ZrSnTe4 (I-4, #82), cell parameters taken from TiSnTe4
functional: r2SCAN meta-GGA
lowest optical phonon at the zone centre (negative if imaginary): 37.07 cm⁻¹

V2Cr3 (I4/mmm, #139)
functional: DFT (PBEsol)
density of states within about 0.2 eV of the Fermi level: 0.638 states/eV per atom
shear modulus (Hill average): 88.98 GPa
Young's modulus (Hill average): 238.4 GPa
elastic constant C11: 459.3 GPa
elastic constant C12: 140.8 GPa
elastic constant C13: 145.8 GPa

L12 CrPt3, (110) plane strained biaxially by +2.25%, remaining dimensions unchanged
functional: HSE06 hybrid DFT
calculated band gap: 0.00 eV

AlGaNP (P1, #1)
functional: r2SCAN meta-GGA
lattice constant a: 6.028 Å
lattice constant b: 6.030 Å
lattice constant c: 6.147 Å
density: 3.854 g/cm³
mean distance to the nearest neighbour: 2.050 Å
shortest distance from P to its first shell of neighbours: 2.244 Å

Fe5W3 (R32, #155)
functional: HSE06 hybrid DFT
calculated band gap: 0.00 eV

VFe4AlSi2 (R-3m, #166)
functional: DFT (PBEsol)
calculated smallest direct gap: 0.326 eV

Sb3Se2 (I4/mmm)
functional: PET-MAD-S 1.6 (machine-learned potential)
remark: doubtful: it includes the strain energy of another functional's geometry
formation energy: 0.23 eV/atom

HfCoCuAl (Pmm2, #25)
functional: DFT (PBEsol)
remark: without LO-TO splitting
highest zone-center phonon: 350 cm-1